Computed values

Crystal; Case; Functional; Remark; Film thickness from the topmost atom of the uncoated substrate to the topmost atom of the monolayer, ignoring hydrogen [angstrom]
(110) face of bare tantalum; ordered monolayer of the amine C4H11N (R-NH2 → RNH2*, R = butyl), packing density 5.21 molecules/nm², 2 per supercell; rev-vdW-DF2; this kind of calculation missed its lab check; 7.1